Q: What does HSE give for the point defect Nb(Zr) (site 3 of 4) in tetragonal HfZr4CN4 (I4mm, #107) (1/20 substitution)?
A: The substitution energy E_sub is 1.47 eV.

Task: estimate the r²SCAN result for a neutral Li interstitial in Ga5AlNP5 (Pm) (24-atom cell, from the pure elements).
Answer: formation energy 0.18 eV

Q: What does HSE give for the neutral point defect V(Fe) in rhombohedral Fe3PtNi4 (R-3m, #166) (supercell of 32 atoms) (remark: doubtful: the cells may be in different spin or electronic states, so their differences needn't come from the stated change)?
A: The D(E) averaged from about 0.4 eV below to about 0.4 eV above EF is 0.247 states/eV per atom, the spin polarization near the Fermi level is -29.02 %, the total spin moment per cell is 50.41 μ_B and the maximum local spin moment is 3.389 μ_B.

Task: estimate the GGA-PBEsol result for tetragonal Mg4Au3Ga (P4/mmm, #123) (remark: without LO-TO splitting).
Answer: highest-frequency Γ mode without LO–TO splitting 283 1/cm

Q: What does r²SCAN give for a two-dimensional crystal of rhombohedral chromium trichloride (1 monolayer)?
A: The ionization potential (IP) is 7.42 eV.

Task: estimate the GGA-PBEsol result for MgZnTe2 (Pmn21).
Answer: Voigt–Reuss–Hill shear modulus 16.35 GPa, E_Hill 43.49 GPa, νH 0.330, speed of sound (longitudinal, polycrystalline) 3.713 km/s, aggregate shear-wave velocity VS 1.869 km/s and ΘD (elastic) 199.5 K

Q: What does vdW-DF3-opt2 give for a tetragonal gallium antimonide(100) slab (I-4m2, #119) (slab thickness = 10.9 Å) (remark: doubtful: it includes the strain energy of another functional's geometry)?
A: The surface energy is 0.44 J m⁻².

Task: estimate the r²SCAN result for the point defect Ga(Sn) in tetragonal YRh2Sn (I4/mmm, #139) (1/8 substitution).
Answer: cell length a 4.492 angstrom, c-axis lattice parameter 7.066 angstrom, avg. dopant–NN distance (14 neighbors) 3.017 angstrom and per-atom volume change ΔV/V0 -0.968 %